Computed values

## Al2NbVTe6 in P-1
r2SCAN+rVV10 results
remark: the magnetic order is undecided
maximum local magnetic moment: 2.45 μ_B
saturation magnetization: 0.00 T
magnitude of the spin polarisation of the Fermi-level density of states: 0.00 %
energy of the lowest non-ferromagnetic order relative to the ferromagnetic state: -29 meV per magnetic atom